When Ir impurity in NiSi (space group Pnma) (rich limits set by the pure elements or spontaneous vacancies, ignoring other compounds) is calculated with r²SCAN (remark: this method missed its lab check), the equilibrium activation energy of diffusion by Ni vacancies, from its most stable site (Ni-rich) is 4.99 eV and the equilibrium activation energy of diffusion by Ni vacancies, from its most stable site (Si-rich) is 4.04 eV. When Rh impurity in Ni2Al3 (space group P-3m1) (rich limits set by the pure elements or spontaneous vacancies, ignoring other compounds) is calculated with optB86b-vdW on r2SCAN geometries (remark: the same calculation in r2SCAN missed its lab check), the equilibrium activation energy of diffusion by Ni vacancies, from its most stable site (Ni-rich) is 4.52 eV and the equilibrium activation energy of diffusion by Ni vacancies, from its most stable site (Al-rich) is 2.98 eV. When dissolved Bi in NiAl (space group Pm-3m) (rich limits set by the pure elements or spontaneous vacancies, ignoring other compounds) is calculated with optB86b-vdW on r2SCAN geometries (remark: the same calculation in r2SCAN missed its lab check; may not be converged with the cell's size; this route is in doubt), the equilibrium activation energy of diffusion by Ni vacancies, from its most stable site (Ni-rich) is 5.85 eV and the equilibrium activation energy of diffusion by Ni vacancies, from its most stable site (Al-rich) is 2.66 eV. When Li impurity in Ni3Si (space group Pm-3m) (rich limits set by the pure elements or spontaneous vacancies, ignoring other compounds) is calculated with optB86b-vdW on r2SCAN geometries (remark: the same calculation in r2SCAN missed its lab check; this route is in doubt), the equilibrium activation energy of diffusion by Ni vacancies, from its most stable site (Ni-rich) is 2.57 eV and the equilibrium activation energy of diffusion by Ni vacancies, from its most stable site (Si-rich) is 1.83 eV.